rev-vdW-DF2 gives the SiH₃SiH₂SiH₂ adsorbate on the Si termination of CoSi₂(111) with an existing CO adlayer (3.6 CO nm⁻²) (supercell area of 1.12 nm²) a shortest interfacial Si–Co bond, adsorbate Si to surface Co of 2.27 Å, a nearest-neighbour distance from adsorbate Si to surface Si of 2.52 Å, a shortest interfacial H–Si bond, adsorbate H to surface Si of 1.76 Å, a maximum Si-H bond length within the adsorbate of 1.64 Å and a d_max(Si-Si) within the adsorbate of 2.37 Å.
PBEsol ΔSCF on r2SCAN+rVV10 geometries gives a surface C atom (bonded to 3 H, and to C of the adsorbate; 1.7 Å above the adsorbate-free surface's top heavy atom) beside reacted GaMe3 (split into C2H6Ga (on O) and C2H6 (with CH3 from the slab, with no bond to the surface)) on α-cristobalite SiO2(101) with 4.9 OCH3 per nm² (coverage 0.61 per nm²) (remark: its lab check passed, but had no case like this; other products may be lower) a C 1s binding energy (referenced to the vacuum level of the adsorbate-free surface, calibrated to one measured line) of 289.61 eV.
r2SCAN with HSE06 band edges gives Arᵢ in cubic BAs (F4̄3m, #216) (remark: the carriers may be the host's own; a lower state may be missing; not converged with the cell's size) an ε(+/0) − E_v of 0.71 eV and an E_c − ε(+/0) of 1.11 eV.
harmonic transition-state theory on r2SCAN+rVV10//rev-vdW-DF2 gives the reaction RhCl(PF3)2* → RhCl(PF3)* + PF3* on Rh(211) (remark: the same calculation in rev-vdW-DF2 missed its lab check on barriers; it probably has a faster way to split; no saddle, as the path falls straight to the products; the slab's lower magnetic state isn't used) a log10 of the reverse rate constant in s⁻¹ at 300 °C, per site at unit coverages of 7.1 and a log10 of the fraction of gas-phase collisions with the surface that lead to reaction at 300 °C of 0.0.
DFT (r2SCAN) gives cleavage through a sheet of interstitial H in the (100) plane of TiN (Fm3̄m, #225) (2.79 H/nm² (1 per 4 in-plane primitive cells), charge-neutral cell, cleavage between planes 2.12 Å apart, Ti and N outermost on both faces, H on the relaxed post-cleavage surface) a Bader charge on H of -0.50 e, a shortest H-Ti interatomic distance of 1.747 Å and a H height above the topmost host atom of 1.75 Å.
HSE06 ΔSCF gives an O atom (bonded to 2 Si at 1.67 to 1.71 Å with an angle of 121°; 2.6 Å from the defect's centre; 0.9 Å into the amorphous SiO2 from the Si/SiO2 interface at the channel's upper face) at an O vacancy (charge 0; 2.2 Å into the amorphous SiO2 from the SiO2/HfO2 interface nearest the channel's upper face) in a stack of HfO₂/SiO₂ bilayer on (110) silicon (remark: atoms' shifts narrowly missed their lab check; one small model of the interface) an O 1s core-level shift relative to the mean binding energy inside the defect-free amorphous SiO₂ on the channel's upper face of -1.81 eV.
hybrid DFT (HSE06) predicts that the (Ta_Hf–Nᵢ) defect complex in monoclinic HfO₂ (charge -3, spin 1/2, about C1 symmetry, nucleus: Ta with 6 O at 1.98 to 2.33 Å and 1 N at 2.10 Å, part of the defect and with the most spin) (remark: transition-metal guests' couplings missed their lab check; the orbital term is left out, and may be large; the isotropic part lacks core polarization; in a test radical the isotropic part was over 25% off the all-electron value) has a tantalum-181 axial hyperfine constant (A∥ − a)/2 of 54.0 MHz.
LC-ωPBE-D3(BJ)/SMD//B3LYP-D4 predicts that the aqueous cleavage of the Zr-O bond of Zr(OH)3-OZr(OH)3 (a cluster model of ZrO2) by HF2⁻ with NH4⁺ (3 further explicit waters, etchant at 1 mol/L, its parts already together, a path on which the metal first binds the new group) (remark: this method missed its lab check; includes the metal's uptake of water; the metal may hold too few waters; forms with a further bridge, which can be much lower, were left out) has a ΔG(separated reactants → reactant complex) at 25 °C of -65.6 kJ mol⁻¹, a G(TS1) − G(separated reactants) for Zr–F formation at 25 °C of -52.1 kJ mol⁻¹, a ΔG(INT1) at 25 °C relative to separated reactants (scissile bond intact, incoming non-water ligand coordinated to the metal) of -117.3 kJ mol⁻¹, a Gibbs energy of TS II relative to the separated reactants, Zr–F bond formation and Zr–O bond cleavage, 25 °C of -79.8 kJ mol⁻¹, a relative Gibbs energy ΔG of INT2 (bond uncleaved, incoming non-water group bound to the metal, 25 °C, separated reactants as zero) of -147.4 kJ mol⁻¹ and a G_rel of the 3rd TS (2 H transfers, T = 25 °C, separated reactants as reference) of -118.5 kJ mol⁻¹.
r2SCAN ΔSCF on r2SCAN+rVV10 geometries predicts that a surface Si atom (bonded to 3 Si, and to C of the adsorbate; 0.4 Å below the adsorbate-free surface's top heavy atom; one of 2 alike) beside the adsorbed product of the step MgCp2 → Mg(C5H5)* + C5H5* on clean Si(100)-p(2×2) with buckled dimers (adsorbed at a surface density of 0.85 × 10¹⁴ per cm²) (remark: its lab check passed, but had no case like this; the product may have lower forms) has a Si 2p3/2 binding energy (referenced to the vacuum level of the adsorbate-free surface, calibrated to one measured line) of 104.86 eV, a XPS chemical shift of Si 2p3/2 from the substrate component of 0.61 eV, an initial-state term of ΔE_B(Si 2p3/2) relative to the substrate line of 0.65 eV and a relaxation contribution to the Si 2p3/2 chemical shift with respect to the substrate peak of -0.04 eV.
PBEsol on HSE06 geometries gives the (As_Si–B_C) defect complex in 4H-SiC (P6₃mc, #186) (4H polytype, charge +1, spin 1/2, on the quasi-cubic site of C and the quasi-cubic site of Si, about C1 symmetry, nucleus: Si with 3 C at 1.88 to 1.89 Å and 1 B at 1.93 Å, 1.93 Å from the atom with the most spin) (remark: probably depends on the cell's size) a Voronoi spin population of the atom of 0.004 electrons.
DFT (r2SCAN) gives an O atom (bonded to 1 In and 3 Zn; 2.63 Å from the defect) at an O vacancy with one H 3.3 Å away (charge -1; as H on metal; the missing O was bonded to 3 In and 1 Zn; the metals nearest to the vacant site are In at 1.8 Å, In at 1.9 Å, In at 2.0 Å, In at 3.4 Å and In at 3.5 Å) in amorphous In-Zn oxide (In:Zn = 2:1) (remark: such values missed their lab check; a learned potential made the glass; metals trap two of the electrons, and in HSE06 such forms are almost never as stable as charge +1) an oxygen-17 quadrupolar coupling C_Q of 1.70 MHz and an electric-field-gradient (EFG) asymmetry η of 0.89.
rev-vdW-DF2 on r2SCAN+rVV10 geometries predicts that one S atom on free-standing monolayer 1H-MoS2 with O in place of one S of the upper face (remark: r2SCAN+rVV10 missed the one such barrier measured; bonds of the sheet break open; the guest pulls one of the sheet's atoms from its place; the atom probably desorbs more easily than it passes; changing places with one of the sheet's atoms may be far easier; partly strain, at r2SCAN+rVV10's lattice constant) has a permeation barrier from above, referenced to the landing site of 5.01 eV and a penetration barrier from the lower side, relative to the initially adsorbed state of 5.00 eV.